crystal, space group, case, theory, remark, result
"P3221 SiO2(01-11) on Fm-3m HfO2(110), fit 2", -, -, r2SCAN+rVV10 with HSE06 band edges, -, valence band offset Ev(film) − Ev(substrate) -0.990 eV; conduction band offset Ec(film) − Ec(substrate) 1.44 eV
B2 HoRh(100)/cubic SrTe(100), -, -, r2SCAN+rVV10, -, shortest interatomic distance across the interface 2.96 Å; dipole-induced potential shift at the interface 1.42 eV
hexagonal WB2(10-12)/cubic SrS(100), -, -, r2SCAN+rVV10, -, shortest interatomic distance across the interface 2.51 Å; dipole-induced potential shift at the interface 1.37 eV
cubic PbTiO3(100) covered by cubic KMgF3(100), -, -, r2SCAN+rVV10 with HSE06 band edges, -, valence band offset Ev(film) − Ev(substrate) -3.78 eV; conduction band offset Ec(film) − Ec(substrate) 3.31 eV
Pu2C3-type Y2C3(100)/cubic ZnS(100), -, -, r2SCAN+rVV10, -, shortest interatomic distance across the interface 2.03 Å; dipole-induced potential shift at the interface -1.42 eV
tetragonal Sc5Cu2Bi, "P4/mmm, no. 123", -, DFT-r2SCAN, -, G 37 GPa; Young's modulus 94 GPa
hexagonal ZrTa2B6, "P6/mmm, no. 191", (10-13) surface, DFT-r2SCAN, -, WF 4.3 eV
cubic SnF3(110)/orthorhombic FeSe2(010), -, -, r2SCAN+rVV10, -, ideal work of separation 0.510 J m⁻²; shortest interatomic distance across the interface 1.88 Å; dipole-induced potential shift at the interface 1.86 eV
fcc Pd(111) on a chalcopyrite CuAlTe2(110) substrate, -, -, r2SCAN+rVV10 with HSE06 band edges, this method failed a lab check: a barrier's change between two metals on one substrate, φBn 1.31 eV; φBp 0.804 eV
orthorhombic Ag3PSe4(010)/cubic AlP(111)A, -, -, r2SCAN+rVV10, -, ideal work of separation 1.03 J m⁻²; shortest interatomic distance across the interface 2.40 Å; dipole-induced potential shift at the interface 0.423 eV
trigonal TaVC, "P3m1, no. 156", -, DFT-r2SCAN, -, K0 250 GPa
In0.75Ga0.25As/In0.3125Al0.6875As interface (substrate: In0.25Al0.75As(001)), -, -, HSE06 + SOC, -, conduction band offset Ec(second layer) − Ec(first layer) 0.954 eV; valence band offset Ev(first layer) − Ev(second layer) 0.475 eV; computed band gap of the first layer 0.468 eV; computed band gap of the second layer 1.90 eV